DFT results

Formula & System & Theory & Remark & Result \\
\hline
OH-functionalized amorphous SiO$_2$ (4.1 groups/nm²) & reaction O-H* + SiH2(NHtBu)2 → O-SiH(NHtBu)2* + H2 (first ligand exchange), cell area 1.45 nm² & transition-state theory on HSE06-D3(BJ)//r2SCAN+rVV10 & r2SCAN+rVV10 missed its lab check on barriers; one patch of a glass that a learned potential made & log_10 k(100 °C) for barrier crossing by the adsorbed reactant (k in s⁻¹) -10.5; log_10 k(200 °C) for barrier crossing by the adsorbed reactant (k in s⁻¹) -5.7; log_10 k(300 °C) for barrier crossing by the adsorbed reactant (k in s⁻¹) -2.6; log_10 k(400 °C) for barrier crossing by the adsorbed reactant (k in s⁻¹) -0.5 \\
Ge monolayer on Si(001)-(2×1), bare except at the reaction site & reaction SiH2* → SiH* + H* (decomposition of an adsorbed fragment; the group's H moves to a surface Ge atom that is two bonds from its site) bridging the two atoms of one dimer (Ge and Ge), 2.36 nm² supercell & transition-state theory on r2SCAN+rVV10 & this method missed its lab check on barriers; the path was followed in a higher electronic state & log10 of the rate constant in s⁻¹ at 400 °C 3.5; log10 of the rate constant in s⁻¹ at 600 °C 5.7; log10 of the rate constant in s⁻¹ at 800 °C 7.0; log10 of the rate constant in s⁻¹ at 1000 °C 7.9 \\
Si(100)-(2×1) surface with every surface dimer terminated by one Cl per atom & etch step (*Si)SiCl3 + Cl(g) → *Si• + SiCl4(g) (Cl• breaking the last Si-Si back bond; once the site has reacted with 2 Cl2; Ge in place of one of the site's Si neighbours), 1.18 nm² supercell & transition-state theory on r2SCAN+rVV10 & this method missed its lab check on barriers; a lower path may exist; includes the strain of a crowded layer; semilocal DFT tends to lower or remove radicals' barriers & base-10 logarithm of the forward rate constant in s⁻¹ at 25 °C, with the adsorbed state as the initial state 5.2; base-10 logarithm of the forward rate constant in s⁻¹ at 250 °C, with the adsorbed state as the initial state 8.3; base-10 logarithm of the forward rate constant in s⁻¹ at 600 °C, with the adsorbed state as the initial state 10.0 \\
Mo(110) surface, no adsorbates or surface termination groups & reaction NMe2* + H* → HNMe2 (ligand's removal by adsorbed hydrogen; following HNMe2 → NMe2* + H*), 1.12 nm² supercell & transition-state theory on RPBE//r2SCAN+rVV10 & not checked against measurements; the products lie above the transition state & log10 of the rate constant in s⁻¹ at 100 °C -7.8; log10 of the rate constant in s⁻¹ at 200 °C -3.3; log10 of the rate constant in s⁻¹ at 300 °C -0.4; log10 of the rate constant in s⁻¹ at 400 °C 1.7 \\
otherwise hydrogen-covered (0001) face of 4H-SiC with bilayer steps & reaction PH2* → PH* + H* (decomposition of an adsorbed fragment; the group's H moves to a surface C atom that is two bonds from its site) at two neighbouring atoms of a step's edge (C-PH2 and bare C), 2.62 nm² supercell & transition-state theory on rev-vdW-DF2//r2SCAN+rVV10 & r2SCAN+rVV10 missed its lab check on barriers & log10(k/s⁻¹) from the start of the reaction path at 1100 °C 11.6; log10(k/s⁻¹) from the start of the reaction path at 1350 °C 11.8; log10(k/s⁻¹) from the start of the reaction path at 1600 °C 12.0 \\
β-Si3N4(0001) with 6.0 NH2 and 6.0 NH per nm² & reaction N-H* + Ti(NMe2)4 → N-Ti(NMe2)3* + HNMe2 (first ligand exchange), 1.50 nm² cell & transition-state theory on rev-vdW-DF2//r2SCAN+rVV10 & r2SCAN+rVV10 missed its lab check on barriers & base-10 logarithm of the rate constant (s⁻¹) at 100 °C, with the adsorbed state as the initial state -2.4; base-10 logarithm of the rate constant (s⁻¹) at 200 °C, with the adsorbed state as the initial state 0.8; base-10 logarithm of the rate constant (s⁻¹) at 300 °C, with the adsorbed state as the initial state 2.9; base-10 logarithm of the rate constant (s⁻¹) at 400 °C, with the adsorbed state as the initial state 4.4 \\